First-principles data

rhombohedral LaSb5O12(10-14) covered by orthorhombic YCrO3(100)
functional: r2SCAN+rVV10
minimum interfacial distance: 1.98 Å

cubic Sr3BiN(110) covered by cubic ScSb(100)
functional: r2SCAN+rVV10
minimum interfacial distance: 3.18 Å
dipole-induced potential shift at the interface: 2.19 eV

trigonal SiO2(10-11) covered by cubic CsPbF3(110), fit 2
functional: r2SCAN+rVV10
minimum interfacial distance: 1.60 Å

orthorhombic AlGaN2(100) [wurtzite (11-20)] covered by cubic LaRh2(110)
functional: r2SCAN+rVV10
minimum interfacial distance: 2.13 Å
dipole-induced potential shift at the interface: -1.08 eV